According to DFT-LDA, wurtzite-kesterite Ag2ZnSnS4 (+1.5% equibiaxial strain in (001)) has a computed direct band gap of 0.492 eV. According to HSE06+SOC, HfZr2S4Se2 (space group P-3m1, trigonal) has a computed direct band gap of 1.904 eV.